compound & symmetry & theory & E$_{form}$ [eV per atom] \\
\hline
Cu$_{2}$U$_{3}$O$_{8}$(CO$_{3}$)$_{2}$(OH)$_{2}$·4H$_{2}$O & P$\bar{1}$, triclinic & r2SCAN+rVV10 & -1.81 \\
LiNpNSe & R$\bar{3}$m, rhombohedral & r²SCAN & -1.61 \\
Ca$_{2}$CuTcO$_{6}$ & P2$_{1}$/c, monoclinic & r2SCAN+U & -2.21 \\
Sr$_{3}$Zn$_{2}$Al$_{7}$ & R$\bar{3}$m, rhombohedral & r²SCAN & -0.28 \\